Calculated properties

According to PBEsol, the band of the O-H stretch of hydrogen-bonded OH bonded to Si (one mode per cell) at the reacting site after the step O-H* + O-SiCl3* → (O)2SiCl2* + HCl (earlier: SiCl4 binds at O-H and loses Cl as HCl) on amorphous SiO₂ slab bearing 4.1 OH per square nanometer of surface (1.5 nm² cell) (remark: not checked against measurements; one small patch, and a learned potential made the glass; the product may have lower forms) has an infrared intensity I_⊥ (per cell, field perpendicular to the surface plane) of 7.0 km/mol.
According to PBEsol, the band of the antisymmetric deformation of CH3 bonded to Si (2 modes per cell) at the reacting site after the step SiH3CH3(g) → SiH2CH3* + H* (at neighbouring atoms of two dimers in one row (bare Ge and bare Ge)) on clean (2 × 1) Si(001) surface (2.4 nm² cell) (remark: not checked against measurements; the product may have lower forms) has an infrared intensity I_⊥ (per cell, field perpendicular to the surface plane) of 0.2 km/mol.